Computed values

Task: estimate the HSE06-D3(BJ)//r²SCAN+rVV10 with a CCSD(T) cluster correction result for the etch step (*Si)(*SiH)2Si(OH) + H2O(g) → (*Si)(*SiH)Si(OH)2 + *SiH2 (H2O breaking the Si-Si chain bond) on Si(110), with one H on each top Si atom (1.25 nm² cell) (remark: r2SCAN+rVV10 missed its lab check on barriers).
Answer: Ea (from the adsorbed state) 2.47 eV, ETS (relative to separated reactants) 2.16 eV and reverse activation barrier 1.87 eV

Task: estimate the optB88-vdW//r²SCAN+rVV10 result for the reaction Ge-H* + SiMe3(NMe2) → Ge-SiMe3* + HNMe2 (SiMe3(NMe2) = (dimethylamino)trimethylsilane) on Si₀.₅Ge₀.₅(100)-(2×1) slab with one H adsorbed on each atom of the surface dimers (slab cell with a surface area of 1.22 nm²) (remark: r2SCAN+rVV10 missed its lab check on barriers; one random arrangement of the alloy).
Answer: activation barrier relative to the adsorbed state 0.85 eV and apparent activation energy relative to the separated reactants 0.23 eV

Q: What does HSE06-D3(BJ)//r²SCAN+rVV10 with a CCSD(T) cluster correction give for the etch step (*O)SiCl3 + HF(g) → *OH + SiCl3F(g) (HF breaking the last Si-O back bond; once the site has reacted with 2 HCl) on noncrystalline SiO₂ surface with 4.1 OH per 100 Å² (Si site with initial bond lengths Si-O 1.61 Å and Si-Cl 2.01, 2.03, 2.04 Å, breaking the 1.61 Å bond, 1.45 nm² cell) (remark: r2SCAN+rVV10 missed its lab check on barriers; one patch of a glass that a learned potential made; one site of one small amorphous model; the surface is metastable, as it has a lower form)?
A: The Ea (from the adsorbed state) is 1.62 eV, the ETS (relative to separated reactants) is 1.02 eV and the reverse barrier from the adsorbed products is 1.35 eV.

Q: What does HSE06-D3(BJ)//r²SCAN+rVV10 give for the reaction N-H* + AlMe2(OiPr) → N-AlMe(OiPr)* + CH4 (first ligand exchange) on β-Si3N4(0001) with 6.0 NH2 and 6.0 NH per nm² (1.50 nm² cell) (remark: r2SCAN+rVV10 missed its lab check on barriers)?
A: The Ea from the adsorbed state is 1.43 eV, the TS energy vs. separated reactants is -0.46 eV and the reverse barrier from the adsorbed products is 1.25 eV.